Calculated properties

crystal  space group  method  highest magnetic moment on any atom [Bohr magnetons]  saturation magnetization [T]  energy of the lowest non-ferromagnetic order relative to the ferromagnetic state [meV per magnetic atom]
Al2CrVO6  R3  r2SCAN+U  2.48  0.63  5